Calculated properties

compound	symmetry	functional	result
SnSi4	Imm2	sX-LDA	theoretical bandgap energy 0.2 eV
Ca-Pd-Ag-Sn compound Ca₂Pd₃AgSn₄	P4̄m2	MACE-MPA-0 (machine-learned potential)	Hill shear modulus 10.50 GPa; Young's modulus E in the Hill approximation 29.90 GPa; single-crystal elastic constant C11 82.91 GPa; single-crystal elastic constant C12 46.07 GPa; single-crystal elastic constant C13 64.80 GPa; single-crystal elastic constant C33 84.36 GPa
Si3CSe8	C2	HSE06	V/N 29 A^3/atom
MgHg2ZnTe4	P3m1	r2SCAN	formation energy per atom -0.5 eV/atom